amorphous InGaZnO4 of low density (4.75 g/cm³), O atom (bonded to 2 In and 1 Ga; to 3 In and 1 Ga without the defect; 3.04 Å from the defect) at an O vacancy (charge 0; the missing O was bonded to 2 In, 1 Ga and 1 Zn; nearest metals Ga at 2.0 Å, Zn at 2.5 Å, In at 2.6 Å, In at 2.9 Å and Zn at 3.3 Å) / LAK on r²SCAN geometries (remark: such values missed their lab check; a learned potential made the glass) / nuclear quadrupole coupling constant C_Q of ¹⁷O 4.89 MHz